Task: estimate the GGA-PBE result for rhombohedral SrNb3O6 [R3m].
Answer: density of states within about 0.2 eV of the Fermi level 0.441 states/eV per atom

Q: What does r²SCAN give for face-centered cubic Co (spins alternating (001) planes)?
A: The net magnetic moment is 0.00 μB per atom.
Experiment gives Co (close-packed cubic, Fm-3m) a saturation moment per atom of 1.7 μB.

Task: estimate the PET-OMAD-S (machine-learned potential) result for orthorhombic MoZrS4 [Cmmm] (at 1 GPa).
Answer: volume 20.0 Å³ per atom

Task: estimate the DFT-LDA result for trigonal SnHf3O8 [P3m1] (+1.5% biaxial strain in the (0001) plane, other dimensions held).
Answer: calculated band gap 3.68 eV

Q: What does revPBE give for rhombohedral CrTiCN [R3m] (remark: not the ground state)?
A: The net magnetic moment is 0.46 μB per atom.

Task: estimate the r²SCAN result for monoclinic Ga4PAs2Sb [Pm].
Answer: volume 23.6 Å³ per atom

Q: What does HSE06@PBE give for monoclinic SnSiO4 [P2_1] (at 5 GPa)?
A: The calculated band gap is 4.13 eV.

Q: What does PET-OMat-S (machine-learned potential) give for orthorhombic Li2VSe2 [Fmm2] (+2% biaxial strain in the (001) plane, other dimensions held)?
A: The energy relative to the unstrained cell is 3.676 meV/atom and the mean in-plane stress, positive in tension is 1.398 GPa.